HfRhSn in No. 190, neutral missing Sn atom, 36-atom cell, μ_i = μ_i(pure element) / r²SCAN-L (remark: doubtful: it includes the strain energy of another functional's geometry) / formation energy 2.38 eV
AlGa2S3 in No. 8 / PET-OMAD-S+D3(BJ) (machine-learned potential) / volume 20.2 Å³/atom
RuSn2 in I4/mcm / PBEsol+DMFT / largest lasting moment of a d shell in the paramagnet 0.114 μB / largest instantaneous moment of a d shell 1.456 μB
VMoSiGe3 in No. 8 / rSCAN (remark: doubtful: it includes the strain energy of another functional's geometry) / energy of mixing from VMoGe4 and VMoSi4 in the Cmme structure 22.44 meV/atom
SnSiGe2 in No. 115, Ga atom occupying a Si lattice site (site 1 of 2), substitution level 1/8 / DFT (LDA) / substitution energy 0.05 eV
BaFeN3 in No. 12 / DFT-PBEsol / formation energy -0.46 eV/atom
LiCl2 in P-1 / DFT-r2SCAN (remark: doubtful: it relaxed to a cell whose proportions differ from the given one's by over 8%) / theoretical band gap 3.06 eV
magnesium orthosilicate in No. 164, Mn atom occupying a Mg lattice site (site 1 of 2), substitution level 1/12 / DFT-PBEsol / net spin moment of the cell 5 μB / largest spin moment on one atom 4.433 μB
MgY2S3 in No. 139 / DFT-PBEsol / elastic constant C33 194.6 GPa / elastic constant C44 38.12 GPa / Poisson's ratio (Hill average) 0.245 / longitudinal speed of sound in a polycrystal 6.339 km/s / transverse speed of sound in a polycrystal 3.682 km/s / elastic Debye temperature 451.3 K
Y2PtSi3 in P6/mmm / HSEsol / density of states within about 0.4 eV of the Fermi level 0.275 states/eV per atom
Fe5NiIr5Ga in P1 / DFT-HSE06 (remark: not the ground state; doubtful: it includes the strain energy of another functional's geometry) / energy of mixing from Fe5Ni6Ga and Fe5Ir6Ga in the C2/m structure -15.00 meV/atom
LiCuAlGaSe4 in I-4 / DFT-PBEsol / volume 21.9 Å³/atom